Computed values

compound & symmetry & method & remark & result \\
\hline
intermetallic PdNiIn$_{2}$ & P4/mmm & DFT-r2SCAN & - & formation energy from the elements -0.3 eV/atom \\
SrPbFeNbO6 & F-43m & revTPSS & not the ground state & mean atomic volume 13 Å3/atom \\